Computed values

Within PBEsol, Ti randomly substituted for Al in RhAl (space group Pm$\bar{3}$m, No. 221) (11.8 defects per 100 lattice sites, i.e. 24% of the Al sublattice) is found to have a r.m.s. atomic displacement √⟨u²⟩ relative to the lattice sites of 0.02 angstrom and a maximum principal strain across cells, referenced to the volume-matched perfect crystal, with an uncertainty of up to 2 percentage points of 0.4 %. Within PBEsol, Pd randomly substituted for Ru in Ru (space group P6$_3$/mmc, No. 194) (c = 12.0/100 per lattice site) is found to have a r.m.s. atomic displacement √⟨u²⟩ relative to the lattice sites of 0.03 angstrom and a maximum principal strain across cells, referenced to the volume-matched perfect crystal, with an uncertainty of up to 2 percentage points of 0.3 %.